crystal & symmetry & system & theory & remark & result \\
\hline
GaIn$_{3}$Se$_{4}$ & I$\bar{4}$2m, tetragonal & - & DFT-PBEsol & - & lowest zone-center optical phonon frequency (negative if imaginary) -29.38 cm-1 \\
Na$_{2}$HCl & R$\bar{3}$m, rhombohedral & -2.4% (0001) biaxial strain & PBEsol+D3(BJ) & without LO-TO splitting & ω$_{max}$(Γ) 728 cm-1 \\
VNbTaN$_{3}$ & P$\bar{6}$m2, hexagonal & P$\bar{6}$m2 configuration, 14% heteroatomic pairs & DFT-PBE & - & calculated band gap E$_{g}$ 0.00 eV \\
TiZr$_{3}$O$_{8}$ & Amm2, orthorhombic & - & DFT-PBE & - & lattice parameter a 3.582 Å; unit-cell parameter b 7.111 Å; lattice constant c 10.61 Å; volumetric mass density 5.526 g/cm³; mean NN distance 2.006 Å \\
NbTiN$_{2}$ & P2/m, monoclinic & +0.8% (001) biaxial strain & DFT (LDA) & - & density of states within about 0.4 eV of the Fermi energy 0.421 states/eV per atom; E(ε) − E(0) 1.994 meV/atom; average in-plane stress (tensile positive) 4.150 GPa \\
BaSrZr2O6 & Pmm2 & - & HSE03 & - & calculated E$_{g}$^dir 4.819 eV \\
NiCoMnGe & F$\bar{4}$3m, cubic & - & DFT-PBE & - & ΔH$_{f}$ -0.21 eV atom⁻¹ \\
PtLa$_{2}$SiO$_{6}$ & P4/mmm, tetragonal & - & DFT-PBE & - & lattice parameter a 3.860 Å; lattice constant c 8.488 Å; volumetric mass density 7.837 g/cm³; mean NN distance 2.021 Å \\
VZrSi$_{2}$ & Pmmm, orthorhombic & - & DFT-PBEsol & - & V/N 15.1 Å³ per atom \\
Al$_{3}$GaInN$_{5}$ & R3m, rhombohedral & +2% (0001) biaxial strain & DFT-PBE & - & strain perpendicular to the (0001) plane -0.801 % \\
PbGa2H2 & P-3m1 & - & PET-OMat-S (machine-learned potential) & - & ΔH$_{f}$ 0.21 eV atom⁻¹ \\
perovskite ZnKF$_{3}$ & - & -1.5% uniaxial strain parallel to [001] & rSCAN & - & effective mass of electrons 0.46 m_e \\
K2Ba3Sr3 & R3m & - & SevenNet-0 (machine-learned potential) & - & lowest zone-center optical phonon frequency (negative if imaginary) 34.34 cm-1 \\
PbTiSr$_{2}$O$_{6}$ & P4/mmm, tetragonal & - & SevenNet-0 (machine-learned potential) & - & V/N 14.0 Å³ per atom \\
Pt$_{2}$GeSi & Pmc2$_{1}$, orthorhombic & - & DFT-r2SCAN & - & V/N 15.8 Å³ per atom \\
hcp Cd & P6$_{3}$/mmc, hexagonal & - & vdW-DF-cx & - & density of states within about 0.2 eV of the Fermi energy 0.249 states/eV per atom; average v$_{F}$ 13.04 10⁵ m/s \\